Simulation summary

In8Al(100) surface in I4/mmm, 10.1 Å thick film; DFT-LDA (remark: doubtful: it includes the strain energy of another functional's geometry); specific surface energy: 0.53 J/m2
Mg2LaY2 in Cmcm, (001) surface, 5.5 Å film; HSE06 hybrid DFT (remark: doubtful: it includes the strain energy of another functional's geometry); specific surface energy: 0.87 J/m2
Sc8Te in P-62m, (10-10) surface, 14.5 Å film; vdW-DF2 (remark: doubtful: it includes the strain energy of another functional's geometry); specific surface energy: 1.24 J/m2
TiRhSi(100) surface in Pnma, 12.4 Å thick film; HSE06 hybrid DFT (remark: doubtful: it includes the strain energy of another functional's geometry); specific surface energy: 2.58 J/m2
SrMgPt2Sn in I-4m2, (100) surface, 8.7 Å film; PET-MAD-S 1.6 (machine-learned potential); specific surface energy: 1.02 J/m2
TmS in Fm-3m, (001) surface, 5.5 Å film; SevenNet-l3i5 (machine-learned potential); specific surface energy: 0.56 J/m2
Sc2InS(11-20) surface in R-3m, 3.5 Å thick film; DFT (PBEsol); specific surface energy: 1.28 J/m2
ScCuSSe(100) surface in C2/m, 18.6 Å thick film; PET-OMat-S (machine-learned potential); specific surface energy: 0.29 J/m2
HfZr2TiN4(11-20) surface in P3m1, 6.2 Å thick film; DFT (PBEsol); specific surface energy: 2.71 J/m2
Ir3Cu2(10-11) surface in R-3m, 9.2 Å thick film; MACE-MPA-0 (machine-learned potential); specific surface energy: 2.26 J/m2
Cs5CuBi2(11-20) surface in R-3m, 6.4 Å thick film; HSE06 hybrid DFT; specific surface energy: 0.14 J/m2
SrLaSi4(100) surface in I-4m2, 4.4 Å thick film; MACE-MPA-0 (machine-learned potential); specific surface energy: 0.86 J/m2
CaAlSiH(11-20) surface in P3m1, 6.2 Å thick film; r²SCAN+rVV10; specific surface energy: 1.18 J/m2
Y3RhGa3Sn2(10-10) surface in P-62m, 6.2 Å thick film; N12 (remark: doubtful: it includes the strain energy of another functional's geometry); specific surface energy: 1.10 J/m2
Nb2TiC3(010) surface in C2/m, 4.7 Å thick film; DFT (PBEsol); specific surface energy: 3.65 J/m2
URuB4 in Cmmm, (010) surface, 9.3 Å film; r2SCAN meta-GGA; specific surface energy: 2.89 J/m2
Pt5PdCu4 in P4/mmm, (110) surface, 3.9 Å film; r2SCAN meta-GGA; specific surface energy: 2.07 J/m2
Rh2Pd3(0001) surface in R-3m, 11.1 Å thick film; optB88-vdW (remark: doubtful: it includes the strain energy of another functional's geometry); specific surface energy: 2.57 J/m2
IrGaAl4(010) surface in I41/amd, 6.3 Å thick film; HSE06 hybrid DFT (remark: doubtful: it includes the strain energy of another functional's geometry); specific surface energy: 1.43 J/m2
Al2PN in Cm, (010) surface, 5.2 Å film; PBEsol+D3 (remark: doubtful: it includes the strain energy of another functional's geometry); specific surface energy: 1.60 J/m2
Pt2CuIn4(10-11) surface in R-3m, 3.7 Å thick film; BEEF-vdW (remark: doubtful: it includes the strain energy of another functional's geometry); specific surface energy: 0.67 J/m2
SrPo(001) surface in Fm-3m, 13.5 Å thick film; r2SCAN meta-GGA; specific surface energy: 0.31 J/m2
Ta8Pt(001) surface in Fmmm, 6.8 Å thick film; DFT (PBEsol); specific surface energy: 3.05 J/m2
ScInZnSe3(110) surface in Cmcm, 3.7 Å thick film; HSE06 hybrid DFT; specific surface energy: 0.48 J/m2